DFT results

crystal & case & method & remark & ΔQ = (Σ m$_{i}$ ΔR_i²)^½ between charge states 0 and -1 [amu^½ Å] \\
\hline
interstitial oxygen close to the interface of o-Hf$_{0.5}$Zr$_{0.5}$O$_{2}$(100) with amorphous SiO$_{2}$ & 0.2 Å into the orthorhombic Hf0.5Zr0.5O2 from interface 1, bonded to 1 Hf + 2 Zr at charge +1, bonded to 1 Hf + 2 Zr at charge -2 & HSE06 & one site in one model; a metastable level; the defect moves or rebonds away from this site; this method missed its lab check; includes rebonding & 12.1 \\